Within MS2, trigonal Zr$_{3}$SnSTe$_{7}$ in P3m1, trigonal (-2.4% biaxial strain in the (0001) plane) is found to have a calculated E$_{g}$ of 0.00 eV.

Within PET-MAD-S 1.6 (machine-learned potential), tetragonal BiLa$_{2}$ in I4/mmm, tetragonal is found to have a min. optical phonon freq. at Γ (imag. as negative) of -56.25 cm^-1.

orthorhombic Mo$_{2}$TiWTe$_{8}$ in Pmm2, orthorhombic was studied in rVV10, where its electronic DOS in a window of about ±0.4 eV centered on the Fermi energy equals 0.494 states/eV per atom.

Within r²SCAN+rVV10, KLiSe in Pnma is found to have an electron effective mass of 0.29 m₀.

Cu3Sc3SiSe8 in P-4 was studied in r²SCAN, where its electron effective mass equals 0.64 m₀.

orthorhombic Pt$_{4}$MoV in Pmmm, orthorhombic (on the lattice of NbMoPt4) was studied in LDA, where its electronic DOS in a window of about ±0.2 eV centered on the Fermi energy equals 0.710 states/eV per atom.

monoclinic ordered Ba$_{0.5}$Ca$_{0.5}$N$_{2}$ in C2, monoclinic (-2% biaxial strain in the (001) plane) was studied in HSE, where its volume equals 15.3 Å3/atom.

cubic LuH$_{2}$ was studied in HSE, where its electronic DOS in a window of about ±0.4 eV centered on the Fermi energy equals 0.160 states/eV per atom.

rhombohedral ThLiNS in R-3m, rhombohedral was studied in optB88-vdW, where its volume equals 17.9 Å3/atom.

orthorhombic ordered GaAs$_{0.6}$Sb$_{0.4}$ in Imm2, orthorhombic was studied in PET-MAD-S 1.6 (machine-learned potential), where its E$_{f}$ equals -0.34 eV atom⁻¹.

scheelite-type VYO$_{4}$ in I4$_{1}$/a, tetragonal was studied in HSE, where its calculated E$_{g}$ equals 4.53 eV. As measured, VYO4 (I41/amd) has a band gap of 3.5 eV.

Within HSE, V2B3 in Cmcm (+1% uniaxial strain along [100]) is found to have an electronic DOS in a window of about ±0.2 eV centered on the Fermi energy of 0.297 states/eV per atom, a strain energy per atom of 1.289 meV/atom and a uniaxial normal stress (compression negative) of 5.104 GPa.